amorphous In-Ga-Zn oxide (In:Ga:Zn = 2:3:1), In atom (bonded to 5 O; to 6 O without the defect; 2.81 Å from the defect) at an O vacancy holding one H (charge -1; as H on metal; the missing O was bonded to 1 In, 2 Ga and 1 Zn; nearest metals Ga at 1.6 Å, Ga at 1.8 Å, Zn at 2.5 Å, In at 2.8 Å and Ga at 3.3 Å) by r²SCAN (remark: not checked against measurements; a learned potential made the glass; metals trap two of the electrons, and in HSE06 such forms are almost never as stable as charge +1; without the cell's charged background, about 0.2 eV higher per unit of positive charge; with the core hole its sign may differ) => initial-state In 1s binding-energy shift (relative to its element's mean in the defect-free film) -0.31 eV, initial-state In 1s binding-energy shift (relative to the same atom without the defect) -0.23 eV
amorphous mixed oxide of indium, gallium and zinc in the atomic proportions 3:2:1, In atom (bonded to 6 O; 3.81 Å from the defect) at an O vacancy holding one H (charge -1; as H on metal; the missing O was bonded to 1 In, 1 Ga and 1 Zn; nearest metals Zn at 1.9 Å, Ga at 1.9 Å, In at 2.2 Å, Ga at 3.2 Å and In at 3.7 Å) by r²SCAN (remark: not checked against measurements; a learned potential made the glass; metals trap two of the electrons, and in HSE06 such forms are almost never as stable as charge +1; without the cell's charged background, about 0.2 eV higher per unit of positive charge; with the core hole its sign may differ) => initial-state In 1s binding-energy shift (relative to its element's mean in the defect-free film) -0.17 eV, initial-state In 1s binding-energy shift (relative to the same atom without the defect) -0.31 eV
amorphous ternary oxide containing indium and gallium in a mole ratio of 1 to 1, In atom (bonded to 5 O; 3.07 Å from the defect) (the higher in shift of 2 such) at interstitial H (charge -1; as H on metal; nearest metals Ga at 1.7 Å, Ga at 2.0 Å, In at 3.1 Å, In at 3.1 Å and In at 3.3 Å) by r²SCAN (remark: not checked against measurements; a learned potential made the glass; usually not the lowest form at this charge; without the cell's charged background, about 0.2 eV higher per unit of positive charge; with the core hole its sign may differ) => initial-state In 1s binding-energy shift (relative to its element's mean in the defect-free film) 0.31 eV, initial-state In 1s binding-energy shift (relative to the same atom without the defect) 0.02 eV